Computed values

Q: What does HSE give for a vacancy–F defect pair (v_Hf–F_O) in baddeleyite-type HfO2 (remark: the host may rearrange around F_O–v_Hf(0); the host may rearrange around v_Hf(-1))?
A: The binding energy Eb (> 0 is attractive) for F_O⁺ + v_Hf⁻ -> (F_O-v_Hf)⁰ is 1.05 eV.